Simulation summary

With DFT-LDA, we obtain for Sc4P3Se (Pm-3m) a ΔH_f of -1.7 eV atom⁻¹.
Calculations on monoclinic Sb2TaVO8 (#8) with MS0 yield a ΔH_f of -2.1 eV atom⁻¹.